| formula | symmetry | case | experiment | method | remark | result |
|---|---|---|---|---|---|---|
| GeSiO4 | Cmmm | +1% uniaxial strain along [100] | - | MACE-MPA-0 (machine-learned potential) | - | mean atomic volume 8.9 Å³ per atom |
| RbAlPBr | No. 9 | - | - | HSE06 | - | calculated lowest direct band-gap energy E$_{dir}$ 2.903 eV |
| Ge$_{3}$BrI$_{5}$ | No. 156 | - | - | optB88-vdW | - | mean atomic volume 36.5 Å³ per atom |
| SnWO$_{5}$ | No. 6 | - | - | RPBE | doubtful | harmonic mean of the directional hole effective masses 2.165 m₀ |
| Hf2TiSiO8 | I-4m2 | - | - | PBEsol | - | calculated lowest direct band-gap energy E$_{dir}$ 3.758 eV |
| CoIr$_{2}$ | No. 164 | +3% biaxial strain in (0001), no Poisson relaxation | - | PBEsol | - | total magnetic moment per atom 0.58 μ_B/atom |
| CoNi4Si10 | Immm | -3% biaxial strain in the (100) plane | - | PBEsol | - | N(E) within ~0.4 eV of E$_{F}$ 0.207 states/eV per atom; strain energy per atom 21.27 meV atom⁻¹; mean in-plane stress σ$_{∥}$ (positive = tensile) -9.582 GPa |
| Fe2Si | P63/mmc | - | - | LAK | - | total magnetic moment per atom 1.53 μ_B/atom |
| tin antimonide | No. 53 | -1% biaxial strain parallel to (001) | - | PBE | doubtful: the k-mesh, or the interpolation on it, may be too coarse | N(E) within ~0.2 eV of E$_{F}$ 0.551 states/eV per atom |
| Ni$_{3}$Cu$_{3}$Al$_{2}$ | No. 115 | -1% biaxial strain parallel to (110) | - | PBEsol | - | N(E) within ~0.2 eV of E$_{F}$ 0.338 states/eV per atom; strain energy per atom 2.312 meV atom⁻¹; mean in-plane stress σ$_{∥}$ (positive = tensile) -3.265 GPa |
| high-temperature trivanadium pentoxide | No. 15 | -1% biaxial strain parallel to (001) | unstrained V3O5 (P2/c): density 4.73 g/cm³ | PBEsol | - | lattice constant a 9.875 Å; cell length b 4.867 Å; length of lattice vector c 7.069 Å; volumetric mass density 4.904 g/cm³; mean nearest-neighbour (NN) spacing 1.900 Å; minimum first-shell distance around O 1.833 Å |
| MgCuO₂ | Pmn2₁ | - | - | r2SCAN | doubtful: it includes the strain energy of another functional's geometry | formation energy from the elements -1.64 eV per atom |
| Ga2Cu | P4/mmm | on the lattice of Al2Cu | - | WC | - | N(E) within ~0.2 eV of E$_{F}$ 0.340 states/eV per atom; Fermi velocity averaged over the Fermi surface 10.75 10⁵ m/s |
| ScSb$_{3}$Se$_{2}$Te$_{4}$ | - | two-dimensional structure | - | PET-OMAD-S (machine-learned potential) | - | formation energy from the elements -0.46 eV per atom |
| ZrTiN2 | R-3m | +1.6% biaxial strain in the (0001) plane | - | PBE | - | N(E) within ~0.2 eV of E$_{F}$ 0.393 states/eV per atom; strain energy per atom 7.431 meV atom⁻¹; mean in-plane stress σ$_{∥}$ (positive = tensile) 6.939 GPa |
| ordered W$_{0.75}$Mo$_{0.25}$TiSi$_{2}$ | No. 6 | - | - | r2SCAN | - | formation energy from the elements -0.39 eV per atom |
| VCl3 | R-3 | +1.5% biaxial strain in the (0001) plane, other dimensions held | - | r2SCAN | not the ground state | total magnetic moment per atom 0.00 μ_B/atom |
| AlBN2 | R3m | - | - | r2SCAN | without LO-TO splitting | maximum zone-center phonon frequency (no LO-TO splitting) 1025 cm-1 |
| Ba$_{2}$PCl | No. 166 | -1.5% biaxial strain parallel to (10$\bar{1}$0) | - | HSE06@PBE | - | calculated band gap 1.69 eV |
| copper gallium oxide | No. 156 | under 4 GPa | - | PBE | doubtful: the average over energy may be far from the value at the Fermi level itself, and can even change the other way | N(E) within ~0.2 eV of E$_{F}$ 0.414 states/eV per atom |
| Sc$_{2}$In$_{2}$Al$_{3}$N$_{7}$ | No. 160 | +1.5% biaxial strain parallel to (0001) | - | SevenNet-0 (machine-learned potential) | - | strain energy per atom 5.840 meV atom⁻¹; mean in-plane stress σ$_{∥}$ (positive = tensile) 5.723 GPa |
| GaAlNSb | No. 156 | with the lattice vectors of GaAlNAs | - | LDA | - | N(E) within ~0.2 eV of E$_{F}$ 0.322 states/eV per atom; Fermi velocity averaged over the Fermi surface 5.285 10⁵ m/s |
| platinum diselenide | - | two-dimensional structure, with the lattice vectors of HfSe$_{2}$ | - | PBE | without LO-TO splitting | maximum zone-center phonon frequency (no LO-TO splitting) 222 cm-1 |
| MgFeCo$_{4}$O$_{8}$ | No. 119 | - | - | PBE+U | - | mean atomic volume 9.8 Å³ per atom |